When BAs (F-43m, cubic) (uniaxial deformation normal to the (111) planes, Poisson effect suppressed) is calculated with DFT-r2SCAN, the small-strain constrained modulus is 348 GPa.